Simulation summary

At the DD-r²SCAN level, a pair made of carbon substituting for oxygen and hafnium substituting for silicon (C_O–Hf_Si) in alpha-quartz SiO2 (energetically preferred configuration in each charge state) (remark: the pair may not be bound; the supercell may bias an open shell's anisotropy; not checked against measurements) shows a slope of the defect formation energy versus biaxial strain in the (001) plane (tensile positive) for charge state 0 of -138 meV/%, a rate of change of the formation energy with uniaxial-stress tensile strain along [100], q = 0, lowest value over orientations of -112 meV/% and a rate of change of the formation energy with uniaxial-stress tensile strain along [100], q = 0, highest value over orientations of 26 meV/%.